Q: What does r2SCAN with HSE06 band edges give for a nickel dopant on a zirconium site in O8SiZr3 [I-42m] (4d site at (0, 0.5, 0.25))?
A: The PL band width W(300 K) for electron capture by the -1 state is 0.62 eV.

Q: What does HSE06 give for Al(i) migration in fluorite-type CaF2 [Fm-3m] (1+ charge state)?
A: The barrier to long-range migration in three dimensions is 1.04 eV.

Task: estimate the r2SCAN+U result for a random alloy of BaMo0.25Sn0.75O3 [Pm-3m].
Answer: average magnitude of the local Mo spin moment (atomic spheres) 1.09 Bohr magnetons

Task: estimate the r2SCAN result for CuAu-ordered AsGa2P (001) [P-4m2] (terminated by a half-occupied layer of Ga over As, from the bulk band edges).
Answer: conduction band minimum below the vacuum level 3.28 eV